Al1 H1 Sn1 Sr1 (space group P3m1) by SCAN → m_h* (harmonic average over directions) 0.181 m₀
N1 Zn2 (space group R-3m) by r2SCAN+D3(BJ) → density of states N(E) averaged over approximately E_F ± 0.2 eV 0.257 states/eV per atom, mean Fermi velocity ⟨v_F⟩ 7.309 10⁵ m/s